Formula, Symmetry, observed, Functional, Result
CsCl-type InLa, Pm-3m, "a = 3.985 Å (CsCl type, 298 K)", DFT-r2SCAN, density 6.792 g/cm³; mean distance to the nearest neighbour 3.428 Å; lattice constant a 3.958 Å; mean distance from the In site to its 8 nearest neighbours 3.428 Å
Chevrel-phase NdMo6S8, -, "a = 9.1, c = 11.42 Å (rhombohedral, hexagonal axes)", DFT-PBEsol, density 6.092 g/cm³; mean distance to the nearest neighbour 2.423 Å; lattice constant a 8.990 Å; lattice constant c 11.41 Å; mean distance from the S site to its first shell of neighbours 2.457 Å
MgS, P63mc, MgS (Fm-3m): density = 2.68 g/cm³ (pycnometry), DFT-PBE, density 2.025 g/cm³; mean distance to the nearest neighbour 2.466 Å; lattice constant a 4.036 Å; lattice constant c 19.66 Å; mean distance from the Mg site to its 4 nearest neighbours 2.467 Å
SrCaSn2O6, P4/mmm, -, DFT-PBE, density 5.600 g/cm³; mean distance to the nearest neighbour 2.212 Å; lattice constant a 5.784 Å; lattice constant c 4.088 Å; mean distance from the Sn site to its 6 nearest neighbours 2.045 Å
SbGaAs2, P-4m2, -, DFT-PBE, density 4.884 g/cm³; mean distance to the nearest neighbour 2.599 Å; lattice constant a 4.203 Å; lattice constant c 6.570 Å; mean distance from the Sb site to its 4 nearest neighbours 2.824 Å
Mg5Zn3SSe7, R3m, -, DFT-PBEsol, density 3.867 g/cm³; mean distance to the nearest neighbour 2.483 Å; lattice constant a 4.083 Å; lattice constant c 80.52 Å; mean distance from the Mg site to its 4 nearest neighbours 2.529 Å
C7Sn, Cm, -, DFT-PBEsol, density 4.083 g/cm³; mean distance to the nearest neighbour 1.531 Å; lattice constant a 9.244 Å; lattice constant b 2.529 Å; lattice constant c 7.589 Å; β of the conventional cell 111.6 °
Ge2SSe, Amm2, -, rVV10, density 4.638 g/cm³; mean distance to the nearest neighbour 2.478 Å; lattice constant a 4.045 Å; lattice constant b 4.017 Å; lattice constant c 11.29 Å; mean distance from the Ge site to its 5 nearest neighbours 2.777 Å
Ga4Se3S, P3m1, -, PBE+D3(BJ), density 4.812 g/cm³; mean distance to the nearest neighbour 2.436 Å; lattice constant a 3.730 Å; lattice constant c 15.69 Å; mean distance from the Ga site to its 4 nearest neighbours 2.443 Å
Hf3SnO8, P4/mmm, -, DFT-PBE, density 9.761 g/cm³; mean distance to the nearest neighbour 2.209 Å; lattice constant a 3.610 Å; lattice constant c 10.21 Å; mean distance from the Sn site to its 8 nearest neighbours 2.216 Å
BaEuAl8, Cmmm, -, DFT-PBE, density 3.734 g/cm³; mean distance to the nearest neighbour 2.804 Å; lattice constant a 6.305 Å; lattice constant b 11.26 Å; lattice constant c 6.327 Å; mean distance from the Eu site to its 16 nearest neighbours 3.501 Å
Sb2S3 (antimony sulfide), R-3m, Sb2S3 (Pnma): density = 4.6 g/cm³ (293 K), PBE+D3(BJ), density 4.782 g/cm³; mean distance to the nearest neighbour 2.705 Å; lattice constant a 3.879 Å; lattice constant c 27.15 Å; mean distance from the Sb site to its 6 nearest neighbours 2.766 Å